Computed values

| Crystal | Symmetry | Theory | Theoretical minimum vertical gap between the valence and conduction bands [eV] | ρ [g/cc] | Decomposition energy ΔEd (compound minus competing phases) [meV per atom] |
|---|---|---|---|---|---|
| monoclinic Ba2V3O9 | P2_1 | HSE06 hybrid DFT | 3.32 | 4.49 | 3 |